rev-vdW-DF2 on r2SCAN+rVV10 geometries gives one Ti atom on suspended graphene with a C mono-vacancy under 2% tensile biaxial strain (remark: not checked against measurements; leaving the opening costs more) an energy barrier for passing through the monolayer from the landing site of 3.57 eV.

r2SCAN+rVV10 gives SiHMe3 adsorbed on α-cristobalite SiO2(101) with 2.4 OSiMe3 and 2.4 OH per nm² (coverage 0.61 × 10¹⁴ cm⁻², molecular state) (remark: distant slab atoms move, so it may depend on the cell's size; one of several forms of this termination) a shortest nonbonded distance from Si of the adsorbed species to H of the substrate surface of 2.88 Å.

r2SCAN+rVV10 predicts that the reaction HfCl4 → HfCl3* + Cl* on unpassivated a-HfO₂ slab without adsorbates (cell footprint 1.19 nm²) (remark: an unconfirmed saddle; one patch of a glass that a learned potential made; other bonds change too) has a qB(reacting O, TS) from Bader charge analysis of -1.34 e and a qB(reacting Cl, TS) from Bader charge analysis of -0.71 e.

DD-PBE0 on HSE06 geometries gives a vacancy–magnesium defect pair (V_{N}–Mg_{Si}) in beta-silicon nitride (charge state 0, total spin 1/2, N site with CN = 3 (avg. N–Si 1.73 Å), point group ≈ Cs) (remark: this charge is never the stable one) a sum of Mg atomic spin populations of 0.12 electrons, a sum of N atomic spin populations of 0.34 electrons and a sum of Si atomic spin populations of 0.54 electrons.

r2SCAN meta-GGA gives an O atom (bonded to 3 Ga at 1.85 to 1.91 Å) in non-crystalline Ga-Zn oxide of metal composition Ga:Zn = 2:1 (non-defective cell, melt-quench realization 2) (remark: such values missed their lab check; a learned potential made the glass) a ¹⁷O quadrupolar coupling constant C_Q of 6.15 MHz and a quadrupolar asymmetry of 0.44.

r2SCAN meta-GGA gives Al3 C4 Y5 (P4/mbm) (r2SCAN-relaxed structure) a ballistic conductance per unit area across the (001) plane of 0.275 ×10¹⁵ S/m², a ballistic conductance per unit area across the (100) plane of 0.192 ×10¹⁵ S/m², a ballistic conductance per unit area across the (110) plane of 0.203 ×10¹⁵ S/m², a ballistic conductance per unit area across the (101) plane of 0.271 ×10¹⁵ S/m² and a ballistic conductance per unit area across the (111) plane of 0.267 ×10¹⁵ S/m².

r2SCAN meta-GGA predicts that Re substituting for Mo at the Σ9 (114)[1-10] symmetric tilt grain boundary in bcc Mo (coverage of 1 Re per 0.21 nm² of grain boundary, strained in tension perpendicular to the boundary at 0 K without Poisson contraction, 36-site bicrystal supercell with a smallest lateral dimension of 4.5 Å and boundaries separated by 14 Å) (remark: not checked against measurements) has a relative difference in ideal tensile strength (segregated minus clean boundary) of 16.8 %.

r2SCAN+rVV10 gives HfF₄/H(1 ML, fcc)/Ru(0001) (coverage 0.99 × 10¹⁴ cm⁻², molecular state) a shortest nonbonded distance from Hf of the adsorbed species to H of the substrate surface of 2.77 Å and a largest change in d(Hf–F) from the free to the adsorbed molecule of 0.009 Å.

PBEsol ΔSCF on r2SCAN+rVV10 geometries predicts that a Cl atom (bonded to Mo, and to 3 W of the surface; one of 2 alike) of intact adsorbed MoCl5 on clean W(110) (areal coverage of 0.88 per square nanometer) (remark: not checked against measurements; may be in another magnetic state; at best metastable, as a reacted form is lower) has a BE(Cl 2p3/2) + Φ(adsorbate-free surface) − BE(Cl 2p3/2, Cl bonded to H in HCl gas) of -2.86 eV.

ωB97X-D3(BJ) predicts that gaseous ZrCl4(NMe3)⁻ (doublet, anion of: tetrachloro(trimethylamine)zirconium) has a Hirshfeld charge of the zirconium atom of 0.34 e, a lowest Cl Hirshfeld atomic charge of -0.39 e, a most positive chlorine Hirshfeld atomic charge of -0.31 e, a Hirshfeld charge on the trimethylamine ligand of 0.01 e, a Hirshfeld spin density on Zr of 0.79 and a minimum Hirshfeld spin population on any Cl atom of 0.02.

LAK with a full core hole on r2SCAN geometries gives an O atom (neighbours Zn at 1.93 Å (which has 4 O), In at 2.09 Å (5 O), In at 2.14 Å (6 O); 2.01 Å from the defect) at an O vacancy (charge +2; the missing O was bonded to 2 In and 2 Zn; nearest metals Zn at 1.8 Å, In at 2.3 Å, Zn at 2.9 Å, In at 2.9 Å and Zn at 3.2 Å) in amorphous multicomponent oxide with In, Ga and Zn cations in a mole ratio of 2:1:2 (broadened by 1 eV, energy scale aligned to the experimental peak of ZnO) (remark: such values missed their lab check; a learned potential made the glass) a 5th peak energy in O K-XANES (of 6 peaks) of 542.9 eV and a 6th peak energy in O K-XANES (of 6 peaks) of 546.9 eV.

PBE0-D3(BJ) on r2SCAN+rVV10 geometries predicts that the reaction Si-N + H2 → Si-H + H-N of one molecule with one Si-N bond in amorphous SiOCN containing 11 atomic percent hydrogen (modeled as Si₄₀O₄₀N₁₈C₁₀H₁₄) (one scissile bond (1.73 Å, chosen for a low TS), attacked Si center bonded to 2 O, 1 N and 1 C, leaving-group N to 3 Si at 107° and 135° to the scissile bond) (remark: the same calculation in r2SCAN+rVV10 missed its lab check on reaction energies; the glass is a bond-switching model; the attacked bond doesn't fully break) has an overall reaction energy from the free gas molecule and guest-free glass to the product (negative if downhill) of 1.30 eV.

HSE06 on r2SCAN geometries predicts that the O atom (of those within 4 Å) whose 1s level changes most at an O vacancy holding one H (charge +1) in non-crystalline Ga-Zn oxide of metal composition Ga:Zn = 1:5 (remark: such values missed their lab check; a learned potential made the glass; some sites include a lasting rearrangement of the glass) has an unsigned ¹⁷O QCC (C_Q), avg. of 6 sites of 4.16 MHz, a minimum magnitude of the ¹⁷O quadrupolar coupling constant C_Q over 6 sites of 2.02 MHz, a maximum absolute nuclear quadrupole coupling constant C_Q of oxygen-17 among 6 sites of 6.31 MHz and a 1σ variation over 6 sites in the unsigned ¹⁷O NMR quadrupolar coupling C_Q of 1.76 MHz.

optB88-vdW//rev-vdW-DF2 gives the reaction cyclo[CH(SiCl3)CHCHCHCH]* → (Cp)* + SiCl3* on Si-terminated tetragonal MoSi2(112) (remark: the same calculation in rev-vdW-DF2 missed its lab check; the saddle is mainly another motion than the bond's breaking) an ETS − EIS, with the adsorbed reactant as initial state of 1.62 eV and an ETS relative to the gas-phase reactant of -0.36 eV.

RPBE ΔSCF on r2SCAN+rVV10 geometries predicts that an O atom (bonded to C and Zr; one of 4 alike) of gaseous tetraethoxozirconium (Zr(OEt)4) (molecule in isolation) (remark: its lab check passed, but lacked some of these elements) has a binding energy Eb of the oxygen 1s level with respect to the vacuum level on a scale anchored to one measured peak of 536.37 eV and a ΔBE(O 1s) vs. gas-phase H₂O (reference O bonded to 2 H) of -3.53 eV.

rev-vdW-DF2 predicts that the reaction CH₃C(O)CHCHCHCH* + O* → CH₃C(O)CHCCHCH* + OH* on the Ir(111) surface has a TS C···H distance (bond cleavage) of 1.33 Å, a length of the forming H-O bond in the transition state of 1.28 Å, a magnitude of the imaginary frequency at the transition state in the rigid-slab approximation of 1278 cm-1, a net adsorbate charge at the transition state from Bader analysis of -1.07 e and a ΔE_ZPE‡ for the forward reaction of -0.15 eV.

rev-vdW-DF2 gives the elementary step Al(N(CH₃)₂)(C₂H₅)₂* ⟶ Al(C₂H₅)₂* + N(CH₃)₂* on Al/Sc-terminated Al₃Sc(111) a TS Al···N distance (bond cleavage) of 2.84 Å, a magnitude of the imaginary frequency at the transition state in the rigid-slab approximation of 120 cm-1, a net adsorbate charge at the transition state from Bader analysis of -1.01 e and a ΔE_ZPE‡ for the forward reaction of -0.06 eV.

r2SCAN meta-GGA predicts that carbon at a Σ7 (321)[1̄11] symmetrical tilt grain boundary in face-centered cubic copper (interstitial solute, N/A = 1.05 nm⁻²) has a minimum C–Cu separation of 1.99 Å, a net atomic charge of the C solute from Bader analysis of -1.01 e and a grain boundary expansion relative to the clean boundary, measured along the boundary normal of 0.02 Å.

r2SCAN+rVV10 gives Al_4 cluster on the clean TiN(100) surface (before reaction with the surface) (remark: this method missed its lab check) an energy of the heaped or upright form less the flat-lying form of 1.58 eV.

r2SCAN+rVV10 predicts that a Si dangling bond (backed by three O) near the interface of SiO2 on Si(001) (model 3) (3.6 Å into the amorphous SiO2 from interface 2, total charge 0, reaction: Si• + HCl → Si-Cl + H) (remark: one path at one site in one model; the released atom ends up bonded, not free; not checked against measurements) has a ΔEIS vs. DB⁰ + HCl(g) of -0.50 eV, a saddle-point energy relative to the neutral dangling bond and HCl at infinite separation of -0.11 eV and a ΔE of reaction, isolated reactants to isolated products of -0.61 eV.

PBE0-D3(BJ)/SMD//B3LYP-D4 predicts that the aqueous cleavage of the Si-O bond of Si(CH3)(OH)2-OSiH3 (a cluster model of a low-k organosilicate) by HO2⁻ (keeping its O-O bond) (3 further explicit waters, etchant at 1 mol/L, associative path) (remark: this method missed its lab check) has a largest free energy barrier at 25 °C measured from the reactants or any preceding minimum of 67.7 kJ mol⁻¹ and a decadic logarithm of the Eyring–Polanyi rate per bond in s⁻¹ at 25 °C with etchant at 1 mol dm⁻³ of 0.9.

HSE06 + Boltzmann transport with a constant mean free path predicts that CaBe2Ge2-type YIr₂Si₂ (r2SCAN-relaxed structure) (remark: the same calculation in r2SCAN missed its lab check; so anisotropic that a polycrystal's value can lie far from the mean) has a 295 K Hall concentration (unsigned, from the mean Hall coefficient) of 3.64 ×10²² cm⁻³ and a μH/λ at 295 K (mean free path λ in nm) of 1.06 cm²/(V s).

DD-r2SCAN gives Hg on Ga's site in InGaZnO4 (P2/m) (with its cations ordered, in its lowest form at each charge) (remark: the supercell may bias an open shell's anisotropy; not checked against measurements) a lowest eigenvalue of the elastic dipole tensor in charge state 0 (positive for lattice expansion) of 11.3 eV, an intermediate eigenvalue of the elastic dipole tensor in charge state 0 (positive for lattice expansion) of 14.0 eV and a largest principal value of the elastic dipole tensor in charge state 0 (positive for lattice expansion) of 15.2 eV.

HISS gives an antimony dopant on a nitrogen site in wurtzite gallium(III) nitride (P6₃mc) (M_tot = 1 μ_B at q = +1, M_tot = 0 μ_B at q = 0) an offset ΔQ of the potential energy curve minima for charge states +1 and 0 of 1.49 amu^½ Å and a largest atom displacement on changing charge state, +1/0 of 0.10 Å.

harmonic transition-state theory on optB88-vdW//rev-vdW-DF2 predicts that the surface reaction Si₂H₆* + Br* → SiH₃SiH₂* + HBr* on the Si-terminated (112) surface of tetragonal WSi₂ (remark: the same calculation in rev-vdW-DF2 missed its lab check on barriers; a lower path, on which other bonds change too, may exist) has a log10 k_fwd (s⁻¹ per site, unit coverages) at 200 °C of -1.5, a log10 k_fwd (s⁻¹ per site, unit coverages) at 300 °C of 0.9, a log10 k_fwd (s⁻¹ per site, unit coverages) at 400 °C of 2.5 and a log10 of the reverse rate constant in s⁻¹ at 300 °C, per site at unit coverages of 6.5.

ωB97M-V/C-PCM//B3LYP-D4 gives the aqueous cleavage of the Si-H bond of Si(BH3⁻)(SiH3)(OH)-H (a cluster model of silicon with boron) by F⁻ (3 additional explicit water molecules, 1 M etchant, associative pathway, not the lowest path found) (remark: this method missed its lab check; continuum solvation is poor at so high a charge) a largest free energy barrier at 25 °C measured from the reactants or any preceding minimum of 108.4 kJ mol⁻¹.

r2SCAN+rVV10 gives polar orthorhombic (Pca21) HfO2 with La on 3.12% of the cation sites and Nb on 3.12% of the cation sites (stress-free, one quasi-random Hf30LaNbO64 cell) an effective coordination number (ECN) of La of 6.8, a mean bond length around La of 2.360 Å, an effective coordination number (ECN) of Hf of 6.7, a mean bond length around Hf of 2.132 Å, an effective coordination number (ECN) of Nb of 6.4 and a mean bond length around Nb of 2.046 Å.

DD-PBE0 on HSE06 geometries gives a vacancy on the yttrium sublattice in cubic yttria (charge 0, spin 1/2, on the Y site with 6 O at a mean 2.28 Å, about C2 symmetry, nucleus: Y with 6 O at 2.19 to 2.61 Å, 2.61 Å from the atom with the most spin, mean of 2 alike) a spin density integrated over the atom's Voronoi cell of -0.001 electrons.

CCSD(T)//ωB97X-D3(BJ) gives electron-attachment-induced dissociation of gaseous LaBr into La⁻ and a neutral bromine atom (remark: not checked against measurements; includes a large, rough spin-orbit shift; a ground state's spin is unsure; an atom's spin-orbit lowering may be too small) a thermochemical threshold at 0 K of 3.94 eV.

rev-vdW-DF2//r2SCAN+rVV10 predicts that the ligand transfer F* + HBr → Br* + HF, which hands Br to a top Zr atom (originally bonded to 5 F and 3 O) on fluorinated monoclinic ZrO2(-111), with 18.0 F per nm² (1.33 nm² cell) (remark: not checked against measurements; the ligand ends on another atom; the starting site has a lower form; the surface is metastable, as it has a lower form) has a reaction energy ΔE = E(separated products) − E(separated reactants) of 0.38 eV.

ωB97X-D3(BJ) gives the gas-phase abstraction MoOF4 + CH3 → MoOF3 + CH3F a molar reaction entropy ΔrS at T = 298 K and p = 1 bar of 40.7 J/(mol K) and a ΔZPE of reaction of 15.2 kJ mol⁻¹.

rev-vdW-DF2 predicts that CH3CHCH adsorbed on Ni/Si-terminated NiSi(111) (remark: this method missed its lab check) has a ΔE_form (ref. CH₄(g) and H₂(g)) of 1.41 eV.